Formula, Space group, Functional, Lattice constant a [Å], Lattice constant b [Å], Lattice constant c [Å], Density [g/cm³], Mean distance to the nearest neighbour [Å], Shortest distance between two atoms [Å]
CaInBr3, "Cmcm, orthorhombic", HSE06, 4.286, 14.40, 10.95, 3.879, 2.967, 2.905